DFT results

* AgCu (space group #166), -0.75% uniaxial strain along [0001]: vdW-DF-cx average DOS within approximately ±0.2 eV of the Fermi level 0.284 states/eV per atom, average electron speed at the Fermi level 12.23 10⁵ m/s, ΔE vs. the undeformed cell 0.482 meV per atom, uniaxial stress (tension positive) -1.331 GPa
* orthorhombic perovskite strontium molybdenum trioxide (space group #74), -1.6% biaxial strain in the (001) plane: PET-OMAD-S (machine-learned potential) average volume per atom 12.2 Å³/atom
* Mn2Rh3Ge (space group #164): DFT-HSE06 (remark: doubtful: it includes the strain energy of another functional's geometry) formation enthalpy -0.74 eV/atom
* CdSiCl6 (space group #148): DFT-PBEsol compression modulus 32 GPa
* ScCu (space group #221), on the lattice of ScAg: DFT-PBEsol stiffness matrix element C44 32.00 GPa, VRH Poisson's ratio 0.242, polycrystalline longitudinal sound velocity 4.310 km/s, vt (polycrystal) 2.513 km/s, elastic Debye temperature θD 309.1 K
* Rb3Ag3As2 (space group #166): PET-OMat-S (machine-learned potential) average volume per atom 31.8 Å³/atom
* Hf4TaC5 (space group #87): DFT-PBEsol (remark: without LO-TO splitting) maximum zone-center phonon frequency (no LO-TO splitting) 645 cm-1
* MgLaNi2Sb2 (space group P-3m1): SCAN calculated band gap Eg 0.00 eV